Computed values

## aqueous cleavage of the Sn-O bond of Sn(OH)3-OGa(OH)2(H2O) (a cluster model of an oxide of In, Ga, Zn or Sn, such as IGZO or ITO) by HF2⁻, 3 added explicit waters, c(etchant) = 1 mol/L, via initial addition of the new group to the metal
ωB97M-V/SMD//B3LYP-D4 results
remark: this method missed its lab check; the change with temperature is unreliable; the metal has fewer neighbors than in many solids, so may react far more easily than its film; the metal may hold too few waters; ωB97M-V's barriers on metals are below measured ones; forms with a further bridge, which can be much lower, were left out
ΔG‡(80 °C, largest rise from reactants or any earlier minimum): 44.3 kJ/mol
log₁₀(k_TST/s⁻¹) per bond (80 °C, [etchant] = 1 M): 6.3

## NH₂O⁻ attack on a Si(OH)F₂-OSiH₃ cluster representing SiO₂ with Si–O bond rupture in aqueous medium, 3 extra explicit H2O, [etchant] = 1 M, associative pathway
ωB97M-V/SMD//B3LYP-D4 results
remark: this method missed its lab check; the change with temperature is unreliable
ΔG‡(80 °C, largest rise from reactants or any earlier minimum): 74.9 kJ/mol
log₁₀(k_TST/s⁻¹) per bond (80 °C, [etchant] = 1 M): 1.8

## wet-etch step in which aqueous HCl cleaves the Si-H bond on silicon (modeled as the cluster Si(SiH₃)₃-H), reactants plus 3 explicit H2O, preformed etchant complex conc. 1 M, direct non-adduct route
ωB97M-V/SMD//B3LYP-D4 results
remark: this method missed its lab check; the change with temperature is unreliable
ΔG‡(80 °C, largest rise from reactants or any earlier minimum): 109.3 kJ/mol
common logarithm of the transition-state theory (TST) rate per bond per second with 1 molar pre-associated etchant at 80 °C: -3.3

## aqueous Si-Si bond oxidation by H₂O₂ with added HCl in the Si(SiH₃)(OH)₂-SiH₃ cluster used to model silicon, +3 explicit H2O, [preassociated etchant] = 1 M, stepwise oxidation
ωB97M-V/SMD//B3LYP-D4 results
remark: this method missed its lab check; the change with temperature is unreliable
ΔG‡(80 °C, largest rise from reactants or any earlier minimum): 99.7 kJ/mol
common logarithm of the transition-state theory (TST) rate per bond per second with 1 molar pre-associated etchant at 80 °C: -1.9

## reaction in which peracetic acid oxidizes the Ge–Sn bond of the GeSn model cluster GeF₃–SnH₃ in water, stepwise oxidative pathway, 1 M etchant, 3 added explicit waters
ωB97M-V/SMD//B3LYP-D4 results
remark: this method missed its lab check; the change with temperature is unreliable
Gibbs energy of activation at 80 °C taken as the largest increase from the reactants or any preceding minimum on or off the reaction path: 88.1 kJ/mol
log₁₀(k_TST/s⁻¹) per bond (80 °C, [etchant] = 1 M): -0.2

## the aqueous cleavage of the Si-N bond of Si(NH2)-NH at a corner of the cage Si4(NH)6, whose other corners bear H (a cluster model of silicon nitride) by HF, 3 further explicit waters, etchant at 1 mol/L, direct path with no adduct
ωB97M-V/SMD//B3LYP-D4 results
remark: this method missed its lab check; the change with temperature is unreliable; ωB97M-V's Si-N barriers are far below those from measured etch rates
ΔG‡(80 °C, largest rise from reactants or any earlier minimum): 18.3 kJ/mol
log₁₀(k_TST/s⁻¹) per bond (80 °C, [etchant] = 1 M): 10.2

## reaction GeH(OH)₂-GeH₃ + H2O (Ge-Ge cleavage, aqueous, Ge cluster model), model with 3 extra explicit waters, reacting directly in pure water without forming an adduct
ωB97M-V/SMD//B3LYP-D4 results
remark: this method missed its lab check; the change with temperature is unreliable; ωB97M-V's barriers for Ge and SiGe are far above those from measured etch rates
ΔG‡(80 °C, largest rise from reactants or any earlier minimum): 157.2 kJ/mol
log10 of the Eyring rate constant per bond (s⁻¹) in pure water at 80 °C: -10.4
ΔG‡(160 °C, largest rise from reactants or any earlier minimum): 171.3 kJ/mol
log10 of the Eyring rate constant per bond (s⁻¹) in pure water at 160 °C: -7.7

## Ga-O bond breaking by HF(aq) in Ga₂O₃ modeled as a GaF₂(H₂O)-OGa(OH)₂(H₂O) cluster, 3 added explicit waters, c(etchant) = 1 mol/L, via initial addition of the new group to the metal
ωB97M-V/SMD//B3LYP-D4 results
remark: this method missed its lab check; the change with temperature is unreliable; the metal has fewer neighbors than in many solids, so may react far more easily than its film; the metal may hold too few waters; ωB97M-V's barriers on metals are below measured ones; forms with a further bridge, which can be much lower, were left out
ΔG‡(80 °C, largest rise from reactants or any earlier minimum): 21.1 kJ/mol
log₁₀(k_TST/s⁻¹) per bond (80 °C, [etchant] = 1 M): 9.7

## Si–O bond cleavage in Si(OH)F₂-OSiH₃ (a cluster model of SiO₂) by aqueous F⁻ in the presence of NH₄⁺, microsolvated by 3 additional H2O, c(preassociated etchant) = 1 mol/L, associative path
ωB97M-V/SMD//B3LYP-D4 results
remark: this method missed its lab check; the change with temperature is unreliable
ΔG‡(80 °C, largest rise from reactants or any earlier minimum): 62.4 kJ/mol
common logarithm of the transition-state theory (TST) rate per bond per second with 1 molar pre-associated etchant at 80 °C: 3.6

## the aqueous cleavage of the Ge-Ge bond of Ge(GeH3)(OH)2-GeH3 (a cluster model of germanium) by NH2O⁻, 3 further explicit waters, etchant at 1 mol/L, associative path
ωB97M-V/SMD//B3LYP-D4 results
remark: this method missed its lab check; the change with temperature is unreliable; ωB97M-V's barriers for Ge and SiGe are far above those from measured etch rates
ΔG‡(80 °C, largest rise from reactants or any earlier minimum): 80.0 kJ/mol
log₁₀(k_TST/s⁻¹) per bond (80 °C, [etchant] = 1 M): 1.0

## oxidation of the Ge–Si bond in the SiGe cluster model GeH(SiH₃)F-SiH₃ by HO₂⁻ in water, stepwise oxidative pathway, 1 M etchant, 3 added explicit waters
ωB97M-V/SMD//B3LYP-D4 results
remark: this method missed its lab check; the change with temperature is unreliable; ωB97M-V's barriers for Ge and SiGe are far above those from measured etch rates
Gibbs energy of activation at 80 °C taken as the largest increase from the reactants or any preceding minimum on or off the reaction path: 41.9 kJ/mol
log₁₀(k_TST/s⁻¹) per bond (80 °C, [etchant] = 1 M): 6.7

## hydrolysis of the Si–O bond of Si(OH)F₂-OH in aqueous solution, associative pathway in pure water, 3 extra explicit H2O
ωB97M-V/SMD//B3LYP-D4 results
remark: this method missed its lab check; the change with temperature is unreliable; a lower path may exist
ΔG‡(80 °C, largest rise from reactants or any earlier minimum): 77.9 kJ/mol
log10 of the Eyring rate constant per bond (s⁻¹) in pure water at 80 °C: 1.3
ΔG‡(160 °C, largest rise from reactants or any earlier minimum): 91.5 kJ/mol
log10 of the Eyring rate constant per bond (s⁻¹) in pure water at 160 °C: 1.9

## the aqueous oxidation of the Ge-Si bond of Ge(SiH3)(OH)2-SiH3 (a cluster model of SiGe) by H2O2 with NH3, 3 further explicit waters, etchant at 1 mol/L, its parts already together, multistep oxidation
ωB97M-V/SMD//B3LYP-D4 results
remark: this method missed its lab check; the change with temperature is unreliable; ωB97M-V's barriers for Ge and SiGe are far above those from measured etch rates
ΔG‡(80 °C, largest rise from reactants or any earlier minimum): 76.3 kJ/mol
common logarithm of the transition-state theory (TST) rate per bond per second with 1 molar pre-associated etchant at 80 °C: 1.6

## aqueous cleavage of the Si-O bond of Si(OH)2-O in the ring Si(OH)2O(SiH2O)3 (a cluster model of SiO2) by HF, 3 extra explicit H2O, [etchant] = 1 M, associative pathway
ωB97M-V/SMD//B3LYP-D4 results
remark: this method missed its lab check; the change with temperature is unreliable
ΔG‡(80 °C, largest rise from reactants or any earlier minimum): 67.1 kJ/mol
log₁₀(k_TST/s⁻¹) per bond (80 °C, [etchant] = 1 M): 2.9

## oxidation of the Si-Si linkage in Si(OH)₃-SiH₃ (a molecular model of silicon) in aqueous media with Br₂ as the oxidant, concerted oxidation with 3 additional explicit waters, etchant concentration 1 mol L⁻¹
ωB97M-V/SMD//B3LYP-D4 results
remark: this method missed its lab check; the change with temperature is unreliable
ΔG‡(80 °C, largest rise from reactants or any earlier minimum): 93.6 kJ/mol
log₁₀(k_TST/s⁻¹) per bond (80 °C, [etchant] = 1 M): -1.0

## oxidation by aqueous HO₂⁻ of the Ge–Ge bond in germanium modeled as a GeH₂F–GeH₃ cluster, stepwise oxidative pathway, 1 M etchant, 3 added explicit waters
ωB97M-V/SMD//B3LYP-D4 results
remark: this method missed its lab check; the change with temperature is unreliable; probably too high, as this functional overestimates saddles with a long O-O bond; ωB97M-V's barriers for Ge and SiGe are far above those from measured etch rates
ΔG‡(80 °C, largest rise from reactants or any earlier minimum): 92.6 kJ/mol
log₁₀(k_TST/s⁻¹) per bond (80 °C, [etchant] = 1 M): -0.8

## aqueous cleavage of the Ge-Ge bond of GeH2(GeH3)-GeH3 (a cluster model of germanium) by HF with H3O⁺, reactants plus 3 explicit H2O, preformed etchant complex conc. 1 M, direct non-adduct route
ωB97M-V/SMD//B3LYP-D4 results
remark: this method missed its lab check; the change with temperature is unreliable; ωB97M-V's barriers for Ge and SiGe are far above those from measured etch rates
ΔG‡(80 °C, largest rise from reactants or any earlier minimum): 185.5 kJ/mol
common logarithm of the transition-state theory (TST) rate per bond per second with 1 molar pre-associated etchant at 80 °C: -14.6

## H₃PO₄-mediated Si–O bond hydrolysis in Si(OH)₃–OSi(OH)₃ (SiO₂ cluster model) in water, 3 extra explicit H2O, [etchant] = 1 M, associative pathway
ωB97M-V/SMD//B3LYP-D4 results
remark: this method missed its lab check; the change with temperature is unreliable; a lower path may exist
ΔG‡(80 °C, largest rise from reactants or any earlier minimum): 103.8 kJ/mol
log₁₀(k_TST/s⁻¹) per bond (80 °C, [etchant] = 1 M): -2.5
ΔG‡(160 °C, largest rise from reactants or any earlier minimum): 122.9 kJ/mol
log₁₀(k_TST/s⁻¹) per bond (160 °C, [etchant] = 1 M): -1.9

## Si–Si bond-breaking reaction between liquid water and an edge Si(OH)F-Si unit of the H-saturated Si10 cage representing a silicon (100) facet, model with 3 extra explicit waters, reacting directly in pure water without forming an adduct
ωB97M-V/SMD//B3LYP-D4 results
remark: this method missed its lab check; the change with temperature is unreliable
ΔG‡(80 °C, largest rise from reactants or any earlier minimum): 83.2 kJ/mol
log10 of the Eyring rate constant per bond (s⁻¹) in pure water at 80 °C: 0.6
ΔG‡(160 °C, largest rise from reactants or any earlier minimum): 97.5 kJ/mol
log10 of the Eyring rate constant per bond (s⁻¹) in pure water at 160 °C: 1.2

## Zr–N bond cleavage in ZrF₃-NHZr(OH)₃ (a cluster model of the oxidized zirconium nitride surface) by F⁻ in aqueous solution, 3 added explicit waters, c(etchant) = 1 mol/L, via initial addition of the new group to the metal
ωB97M-V/SMD//B3LYP-D4 results
remark: this method missed its lab check; the change with temperature is unreliable; the metal has fewer neighbors than in many solids, so may react far more easily than its film; the metal may hold too few waters; ωB97M-V's barriers on metals are below measured ones; forms with a further bridge, which can be much lower, were left out
ΔG‡(80 °C, largest rise from reactants or any earlier minimum): 86.1 kJ/mol
log₁₀(k_TST/s⁻¹) per bond (80 °C, [etchant] = 1 M): 0.1

## OH⁻ attack on a Ga(OH)₂(H₂O)-PH₂ cluster representing GaP with Ga–P bond rupture in aqueous medium, no further explicit waters, etchant at 1 mol/L, hydrolysis
ωB97M-V/SMD//B3LYP-D4 results
remark: this method missed its lab check; the change with temperature is unreliable; the metal has fewer neighbors than in many solids, so may react far more easily than its film; the metal may hold too few waters; with so few waters the separated reactants lie too high, so the etchant seems too reactive; ωB97M-V's barriers on metals are below measured ones
ΔG‡(80 °C, largest rise from reactants or any earlier minimum): 94.6 kJ/mol
log₁₀(k_TST/s⁻¹) per bond (80 °C, [etchant] = 1 M): -1.1

## the aqueous cleavage of the Si-F bond of Si(SiH3)3-F (a cluster model of silicon after a halogen's etch) by water (helped by NH3), 3 further explicit waters, etchant at 1 mol/L, associative path
ωB97M-V/SMD//B3LYP-D4 results
remark: this method missed its lab check; the change with temperature is unreliable
ΔG‡(80 °C, largest rise from reactants or any earlier minimum): 44.6 kJ/mol
log₁₀(k_TST/s⁻¹) per bond (80 °C, [etchant] = 1 M): 6.3

## aqueous cleavage of the Ge-O bond of GeH3-OH by H2O2 (keeping its O-O bond), 3 extra explicit H2O, [etchant] = 1 M, associative pathway
ωB97M-V/SMD//B3LYP-D4 results
remark: this method missed its lab check; the change with temperature is unreliable
ΔG‡(80 °C, largest rise from reactants or any earlier minimum): 101.0 kJ/mol
log₁₀(k_TST/s⁻¹) per bond (80 °C, [etchant] = 1 M): -2.1

## aqueous GeH(GeH₃)₂–H + H2O reaction (Ge–H cleavage, germanium cluster model), model with 6 extra explicit waters, reacting directly in pure water without forming an adduct
ωB97M-V/SMD//B3LYP-D4 results
remark: this method missed its lab check; the change with temperature is unreliable; ωB97M-V's barriers for Ge and SiGe are far above those from measured etch rates
ΔG‡(80 °C, largest rise from reactants or any earlier minimum): 202.0 kJ/mol
log10 of the Eyring rate constant per bond (s⁻¹) in pure water at 80 °C: -17.0
ΔG‡(160 °C, largest rise from reactants or any earlier minimum): 215.8 kJ/mol
log10 of the Eyring rate constant per bond (s⁻¹) in pure water at 160 °C: -13.1